First-principles data

| Formula | Space group | Case | Theory | Remark | Result | experimental value |
|---|---|---|---|---|---|---|
| ZrGe<sub>2</sub>N<sub>4</sub> | P2<sub>1</sub>/m | - | r2SCAN meta-GGA | - | ρ<sub>calc</sub> 5.02 g cm⁻³; energy relative to the most stable decomposition products 126 meV atom⁻¹; energy of cohesion 5.24 eV/atom | - |
| TeS<sub>2</sub> | C2 | (310)-oriented surface | r2SCAN+rVV10 | may be polar | surface formation energy 0.26 J m⁻² | - |
| cubic ScN | - | - | r2SCAN meta-GGA | - | ρ<sub>calc</sub> 4.30 g cm⁻³; energy relative to the most stable decomposition products -280 meV atom⁻¹; energy of cohesion 6.59 eV/atom | density 4.21 g/cm³ (cubic, theoretical density), cohesive energy 6.7 eV per atom (rock-salt) |
| BaTi<sub>2</sub>Sb<sub>2</sub> | I4/mmm | (103)-oriented surface | r2SCAN meta-GGA | - | surface formation energy 0.70 J m⁻² | - |
| SrCuS<sub>2</sub>O<sub>6</sub> | P2<sub>1</sub> | - | r2SCAN meta-GGA | - | mean atomic volume 13.6 Å³/atom | - |
| Hf<sub>2</sub>PS<sub>2</sub> | P6<sub>3</sub>/mmc | - | r2SCAN+rVV10 | - | enthalpy of formation -1.61 eV/atom | - |
| CaRuInGe2 | I4/mmm | - | r2SCAN meta-GGA | - | ρ<sub>calc</sub> 6.34 g cm⁻³; energy relative to the most stable decomposition products 136 meV atom⁻¹; energy of cohesion 4.06 eV/atom; total DOS at the Fermi energy 0.55 per eV per atom | - |
| K<sub>3</sub>Nd<sub>2</sub>Sb<sub>3</sub> | C2/m | - | r2SCAN+rVV10 | - | mean atomic volume 38.0 Å³/atom | - |
| Heusler Rh2MnGe | Fm-3m | - | r2SCAN meta-GGA | - | enthalpy of formation -0.59 eV/atom | - |
| Co<sub>3</sub>Si | Cmcm | (001)-oriented surface | DFT (PBEsol) | - | work function Φ 4.97 eV | - |
| CaHfO | P3m1 | - | r2SCAN meta-GGA | - | calculated energy band gap 0.00 eV | - |
| BaMo<sub>2</sub>O<sub>7</sub> | P2<sub>1</sub>/c | - | r2SCAN meta-GGA | - | ρ<sub>calc</sub> 5.11 g cm⁻³; energy relative to the most stable decomposition products 17 meV atom⁻¹; energy of cohesion 5.79 eV/atom | - |
| Sr<sub>2</sub>RhO<sub>5</sub> | Pna2<sub>1</sub> | - | r2SCAN meta-GGA | - | compression modulus 91 GPa | - |
| HfSn<sub>2</sub>O<sub>6</sub> | P2<sub>1</sub>/c | - | r2SCAN+rVV10 | - | ρ<sub>calc</sub> 7.83 g cm⁻³; energy relative to the most stable decomposition products 18 meV atom⁻¹; energy of cohesion 5.99 eV/atom | - |
| CoOF | Pmn2<sub>1</sub> | - | a study of an altermagnet's splitting in HSE06 (with r2SCAN's k-mesh correction) | from a coarse k-mesh | HSE06 mean altermagnetic band splitting 0.066 eV | - |
| Cu<sub>3</sub>In<sub>2</sub>Ga<sub>3</sub>P<sub>2</sub>S<sub>6</sub> | I-42m | (101)-oriented surface | r2SCAN+rVV10 | - | surface formation energy 0.71 J m⁻² | - |
| CuO | P6<sub>2</sub>22 | - | r2SCAN+U | - | ρ<sub>calc</sub> 6.73 g cm⁻³; energy relative to the most stable decomposition products 80 meV atom⁻¹ | CuO (tenorite, C2/c): density 6.4 g/cm³ |
| Sb<sub>2</sub>O<sub>5</sub> | C2/c | - | diffusion Monte Carlo on cohesion (with LDA's fixed nodes) | - | diffusion Monte Carlo cohesive energy 4.24 eV/atom | cohesive energy 4.2 eV per atom |
| Gd2Mg2O5 | R-3m | - | r2SCAN meta-GGA | - | enthalpy of formation -3.17 eV/atom | - |
| YAlB4 | Pbam | (011) surface | r2SCAN meta-GGA | - | surface formation energy 2.17 J m⁻² | - |
| Cr<sub>2</sub>Se<sub>3</sub> | P-31c | (2-1-12)-oriented surface | r2SCAN meta-GGA | - | work function Φ 5.28 eV | - |
| MgMnFeS<sub>3</sub> | P4/nmm | - | r2SCAN+rVV10 | - | mean atomic volume 17.5 Å³/atom | - |
| Mn<sub>2</sub>Ga<sub>2</sub>Sn<sub>3</sub>Si<sub>2</sub> | I4/mmm | - | DFT (PBEsol) | - | magnetic moment per atom 0.00 Bohr magnetons per atom | - |
| Li<sub>6</sub>LaAs<sub>3</sub> | P6<sub>3</sub>mc | (11-21)-oriented surface | r2SCAN meta-GGA | - | surface formation energy 0.80 J m⁻² | - |
| Ca<sub>2</sub>SnS<sub>4</sub> | I-42d | - | r2SCAN+rVV10 | - | compression modulus 39 GPa | - |
| La<sub>2</sub>SnS | R-3m | (10-17)-oriented surface | r2SCAN+rVV10 | - | work function Φ 3.48 eV | - |
| Cr<sub>2</sub>ZnGe | P2<sub>1</sub>/m | - | r2SCAN meta-GGA | - | mean atomic volume 14.9 Å³/atom | - |
| ZrNb<sub>2</sub>Fe<sub>4</sub>Co | R3m | compare: mixture | DFT-LDA | - | volume in the local-density approximation 12.74 Å³/atom; formation energy in the local density approximation -0.167 eV/atom; highest LDA on-site magnetic moment 0.81 Bohr magnetons | - |
| W2Au3P5 | Pmn21 | - | r2SCAN+rVV10 | - | enthalpy of formation -0.09 eV/atom | - |
| RbPoO<sub>3</sub> | Pm-3m | - | r2SCAN meta-GGA | - | mean atomic volume 15.6 Å³/atom | - |
| Nb<sub>4</sub>V<sub>3</sub>Mn<sub>11</sub> | P-3m1 | - | r2SCAN meta-GGA | - | ρ<sub>calc</sub> 7.46 g cm⁻³; total DOS at the Fermi energy 0.86 per eV per atom | - |
| BP<sub>3</sub>O<sub>6</sub>N<sub>2</sub> | C2 | - | r2SCAN+rVV10 | - | mean atomic volume 10.9 Å³/atom | - |